Simulation summary

r²SCAN run on TiAl3-type Ga3Nb, -0.8% uniaxial deformation along [001] (remark: doubtful) finished: Drude plasma energy ħω_p averaged over directions = 2.138 eV, Drude plasma energy ħω_p along the c axis = 2.215 eV
r²SCAN run on cubic AsSr4 (Pm-3m, cubic) finished: Drude plasma energy ħω_p averaged over directions = 1.922 eV, product of resistivity and electron mean free path, averaged over directions = 26.58 10⁻¹⁶ Ω m²